DFT results

Formula & Space group & System & Theory & Remark & Result \\
\hline
aluminum nitride & P6$_3$mc & wurtzite phase, tensile loading in the [2$\bar{1}$$\bar{1}$0] direction under 4 GPa constant confining pressure, remaining stresses relaxed, stress and strain measured from the hydrostatically compressed state & r2SCAN & on a coarse k-mesh that may miss the band edges & band gap at the r2SCAN maximum stress 3.98 eV \\
silicon & Fd$\bar{3}$m & ordered alloy formed by replacing 1 out of every 8 Si atoms with Sn, charge-neutral Si$_7$Sn cell with P$\bar{4}$3m symmetry, under [111] uniaxial tensile stress, remaining stresses zero & r2SCAN & on a k-mesh that may miss the band edges & calculated band gap at 0% tensile strain (highest occupied to lowest unoccupied level, zero if the solute adds carriers) 0.39 eV; calculated band gap at 1% tensile strain (highest occupied to lowest unoccupied level, zero if the solute adds carriers) 0.36 eV; calculated band gap at 2.5% tensile strain (highest occupied to lowest unoccupied level, zero if the solute adds carriers) 0.30 eV; calculated band gap at 5% tensile strain (highest occupied to lowest unoccupied level, zero if the solute adds carriers) 0.16 eV; calculated band gap at 7.5% tensile strain (highest occupied to lowest unoccupied level, zero if the solute adds carriers) 0.00 eV; calculated band gap at 10% tensile strain (highest occupied to lowest unoccupied level, zero if the solute adds carriers) 0.00 eV \\